First-principles data

Task: estimate the HSE06 hybrid DFT result for trigonal AgLiCs2F6 [P-3m1].
Answer: calculated minimum direct band gap 3.98 eV

Q: What does HSE06 hybrid DFT give for monoclinic Zr3Cs4Se14 [C2/c]?
A: The calculated minimum direct band gap is 2.30 eV and the calculated SOC-corrected band gap is 2.28 eV.

Task: estimate the HSE06 hybrid DFT result for LiIn5Cl6 [C2/m].
Answer: calculated minimum direct band gap 1.34 eV and calculated SOC-corrected band gap 1.06 eV

Task: estimate the HSE06 hybrid DFT result for rhombohedral KFeC2O6 [R-3].
Answer: calculated minimum direct band gap 3.67 eV

Task: estimate the HSE06 hybrid DFT result for trigonal BiPbCsCl6 [P312].
Answer: calculated minimum direct band gap 4.47 eV, calculated SOC-corrected band gap 3.57 eV and calculated smallest direct gap including spin–orbit coupling (SOC) 3.57 eV

Q: What does HSE06 hybrid DFT give for tetragonal HgLiPO4 [I-4]?
A: The calculated minimum direct band gap is 4.46 eV, the calculated SOC-corrected band gap is 3.67 eV and the calculated smallest direct gap including spin–orbit coupling (SOC) is 4.44 eV.

Task: estimate the HSE06 hybrid DFT result for monoclinic CrNaBr4 [C2/m].
Answer: calculated minimum direct band gap 2.66 eV

Task: estimate the HSE06 hybrid DFT result for Ra3HfSn2O9 [P-3m1].
Answer: calculated minimum direct band gap 4.04 eV, calculated SOC-corrected band gap 3.85 eV and calculated smallest direct gap including spin–orbit coupling (SOC) 3.85 eV

Q: What does HSE06 hybrid DFT give for rhombohedral ZrCuNS [R-3m]?
A: The calculated minimum direct band gap is 2.46 eV and the calculated SOC-corrected band gap is 1.43 eV.

Q: What does HSE06 hybrid DFT give for triclinic Al2MnSe3S [P1]?
A: The calculated minimum direct band gap is 3.51 eV.

Task: estimate the HSE06 hybrid DFT result for Sr4N2ICl [R-3m].
Answer: calculated minimum direct band gap 2.87 eV, calculated SOC-corrected band gap 2.86 eV and calculated smallest direct gap including spin–orbit coupling (SOC) 2.86 eV

Task: estimate the HSE06 hybrid DFT result for monoclinic YNaAt4 [P2/m].
Answer: calculated minimum direct band gap 2.76 eV, calculated SOC-corrected band gap 1.80 eV and calculated smallest direct gap including spin–orbit coupling (SOC) 1.80 eV